Computed values

Calculations on a CsGeBiBr6(11-20) slab (P312, no. 149) (14.5 Å film) with HSE12s yield a calculated lowest direct bandgap of 3.542 eV. Calculations on Co2NiAg (P4mm, no. 99) with PBEsol yield a cell length a of 2.594 Å, a unit-cell parameter c of 7.114 Å, a density of 9.865 g/cm3, a ⟨dNN⟩ of 2.449 Å and a closest atom–atom distance of 2.384 Å. Calculations on the (010) surface of Rb2Cd2OSe2 (C2/m) (10.6 Å film) with HSE06 yield an ionization potential of 5.14 eV. Calculations on a KLiZnTe2(100) slab (I-4m2, no. 119) (17.3 Å film) with vdW-DF3-opt2 yield an ionization potential of 4.59 eV.